Simulation summary

With r2SCAN, we obtain for Si3O8H4 (No. 5) an electronic permittivity by r2SCAN of 2.22.

Calculations on Rb2Sr(O2)2 (Ibam) with r2SCAN yield an electronic permittivity by r2SCAN of 2.71.

With r2SCAN, we obtain for NaSi2N3 (No. 36) an electronic permittivity by r2SCAN of 3.90.

Calculations on PdTeCl (No. 59) with r2SCAN yield an electronic permittivity by r2SCAN of 11.40.